First-principles data

compound & symmetry & system & functional & result \\
\hline
RuNi$_{2}$Ge & Fm$\bar{3}$m & cell parameters taken from RuNi$_{2}$Cd & vdW-DF & magnetization M 0.40 μB per atom \\
In$_{2}$TaVO$_{8}$ & Amm2 & +2.4% strain along [010], no Poisson relaxation & PBEsol & mean NN distance 1.837 Å; minimum distance from Ta to its nearest neighbors 1.809 Å; maximum distance from Ta to its first-shell neighbors 1.910 Å \\
InGaAlP$_{3}$ & Cm & - & PBEsol & longitudinal acoustic velocity (polycrystalline average) 5.928 km s⁻¹; v$_{t}$ (polycrystal) 3.321 km s⁻¹; elastic Debye temperature θ$_{D}$ 393.7 K \\
delta′-LiAl$_{3}$ & Pm$\bar{3}$m & under uniaxial strain of +1.5% in the [111] direction & LDA & softest optical mode frequency at q = 0 (negative if unstable) 212.8 cm⁻¹ \\